HSE06 run on SnGeO3 (P21/c), (210) surface, ending in 2 O over Sn2Ge2, from the bulk band edges finished: ionization potential = 5.95 eV
HSE06 run on rhombohedral FOY(01-12) surface, terminated by OF over Y, from the bulk band edges finished: ionization potential = 7.56 eV
HSE06 run on rock-salt CaO(110) surface, terminated by CaO over CaO, from the bulk band edges finished: ionization potential = 5.01 eV
HSE06 run on C22H20CuN4O6 (P-1), (110) surface, ending in H (out of C2H) over 2 H (out of C2H3), C (out of CH2), H (out of OH2), OH (out of OH2), C, C, H, O, 2 H (out of CH2), C2H (out of C2H3), C2H, 2 C (out of C2H) and CN, from the bulk band edges finished: ionization potential = 6.45 eV
r2SCAN+U run on Zr2MoO6 (P-1), (010) surface, ending in Zr over O, from the bulk band edges finished: ionization potential = 6.15 eV
r2SCAN run on CuZn2AlS4 (I-42m), (110) surface, ending in CuAlS2 over Zn2S2, from the bulk band edges finished: ionization potential = 5.60 eV
HSE06 run on ScTe3Y(10-1) surface (P21/m, monoclinic), terminated by Te over Te and Sc, from the bulk band edges finished: ionization potential = 5.46 eV
HSE06 run on palmierite-type Ba3Nb2O8(0001) surface, terminated by Ba over 3 O, from the bulk band edges finished: ionization potential = 5.45 eV
r2SCAN run on monoclinic CuF2(110) surface, terminated by half a plane of F over half a plane of Cu, half a plane of F and Cu, from the bulk band edges finished: ionization potential = 7.16 eV
r2SCAN+rVV10 run on cinnabar HgTe(11-20) surface, terminated by Hg (out of 3 Hg) over 2 Te and 3 Hg, from the bulk band edges finished: ionization potential = 4.91 eV [experiment: HgTe (F-43m): ionisation energy = 5.5 eV (photoelectric threshold)]
r2SCAN+U run on α-MnMoO4 (C2/m), (010) surface, ending in 2 O (out of 6 O) over Mn, half a plane of Mo, 4 O (out of 6 O) and Mn2Mo2O4, from the bulk band edges finished: ionization potential = 5.89 eV
HSE06 run on La11Mn3C18 (R-3), (11-20) surface, ending in half a plane of La over 3 C, from the bulk band edges finished: ionization potential = 2.44 eV